Computed values

At the LDA on r2SCAN+rVV10 geometries level, the Ru(0001)/w-Al₀.₈₆Sc₀.₁₄N(0001)/Ru(0001) junction in short circuit (8-cation-layer film, minority cations ordered in zigzag chains, hcp-Ru electrodes strained to the film lattice, monodomain model with sharp interfaces) (remark: the same calculation in r2SCAN+rVV10 missed its lab check; includes any change in the interface's bonding) shows an n-type SBH difference between polarization states (away from minus toward the electrode) of -0.30 eV.
According to r²SCAN, an O atom (bonded to 3 In and 1 Ga; 2.63 Å from the defect) at an O vacancy holding one H (charge -1; as H on metal; the missing O was bonded to 1 In, 1 Ga and 1 Zn; nearest metals In at 1.8 Å, Zn at 1.9 Å, Ga at 2.1 Å, In at 2.7 Å and In at 3.5 Å) in InGaZnO₄ (amorphous) (remark: not checked against measurements; a learned potential made the glass; it may ionize in a larger cell; metals trap two of the electrons, and in HSE06 such forms are almost never as stable as charge +1; without the cell's charged background, about 0.2 eV higher per unit of positive charge; with the core hole its sign may differ) has an initial-state O 1s core-level binding energy shift relative to the O average in the defect-free film of 0.08 eV and an initial-state oxygen 1s core-electron binding energy minus that of the same atom without the defect of 0.06 eV.
At the HSE06 (partly with r2SCAN force constants) + T-matrix and Boltzmann transport level, W on Ga's site in β-Ga2O3 [C2/m] (octahedral Ga site, charge +3, no free-carrier scattering, 1e20 defects/cm³) (remark: the same calculation in r2SCAN missed its lab check on dopants that give free carriers; the defect's scattering is probably a little low; the change in the bonds probably reaches beyond the atoms calculated) shows an average phonon-defect scattering rate at 1.5 THz due to force-constant changes only of 310 ns⁻¹, an average phonon-defect scattering rate at 2 THz due to force-constant changes only of 210 ns⁻¹, an average phonon-defect scattering rate at 3 THz due to force-constant changes only of 180 ns⁻¹, an average phonon-defect scattering rate at 4 THz due to force-constant changes only of 140 ns⁻¹ and an average phonon-defect scattering rate at 6 THz due to force-constant changes only of 120 ns⁻¹.
According to scalar-relativistic MP2, an isolated neutral B–Rb atom pair (state: lowest found, energy reference: free atoms) (remark: not checked against measurements) has an interaction energy at a separation of 0.125 Å of 8776.6 eV, an interaction energy at a separation of 0.15 Å of 6333.2 eV, an interaction energy at a separation of 0.2 Å of 3650.4 eV, an interaction energy at a separation of 0.25 Å of 2345.7 eV, an interaction energy at a separation of 0.3 Å of 1619.0 eV and an interaction energy at a separation of 0.35 Å of 1139.3 eV.
At the transition-state theory on rev-vdW-DF2//r2SCAN+rVV10 level, the reaction C5H9O2* + H* → tBuCOOH at a full inhibitor layer of pivalic acid (bound by tBuCOOH + OH* → C5H9O2* + H2O; 3.3 per nm²) on OH-terminated amorphous HfO₂ (6.7 OH nm⁻²) (surface cell area 1.19 nm²) (remark: r2SCAN+rVV10 missed its lab check on layers' densities and losses; from a constrained structure, not a true saddle; one patch of a glass that a learned potential made; with estimated vibrations) shows a log10(r_net / s⁻¹) per site at 150 °C, competing reactions neglected of -5.2, a log10(r_net / s⁻¹) per site at 250 °C, competing reactions neglected of -0.6, a log10(r_net / s⁻¹) per site at 350 °C, competing reactions neglected of 2.5 and a log10(r_net / s⁻¹) per site at 450 °C, competing reactions neglected of 4.7.
At the ωB97X-D3(BJ) level, the gas-phase insertion reaction of SiF₂ with Zn(CH₃)₂ giving Zn(SiF₂CH₃)(CH₃) shows a Hirshfeld charge on Zn in the product of 0.42 e and a Hirshfeld charge on Si in the product of 0.32 e.
According to r2SCAN+rVV10, the reaction O-Zr(C5H5)(NMe2)2* + H → O-Zr(C5H5)(NMe2)(NMeCH2)* + H2 (hydrogen abstraction by a radical; following O-H* + ZrCp(NMe2)3 → O-Zr(C5H5)(NMe2)2* + HNMe2; the grafted Zr is bonded to one O of the surface) on α-cristobalite SiO₂(101) surface with 4.9 single silanol groups/nm² (cell area 1.63 nm²) has a ZPVE correction to ΔE‡ referenced to the adsorbed reactants of -0.05 eV, a ZPE correction to the TS energy (relative to separated reactants) of -0.05 eV and a zero-point contribution to the reaction energy, with reactants and products each at infinite separation of -0.09 eV.
At the r2SCAN-D4//ωB97X-D3(BJ) level, the gas-phase reaction Al(CH3CH(CH3)O)(CH3)2 + cyclo[NHSiH2NHSiH2] → Al(cyclo[NSiH2NHSiH2])(CH3CH(CH3)O)(CH3) + CH4 (second reactant: a molecular model of a silazane ring of two Si; surface modeled: silicon nitride) (remark: not checked against measurements; a structure keeps a stray imaginary mode) shows a H(products) − H(reactants) at 298 K of -121.9 kJ mol⁻¹.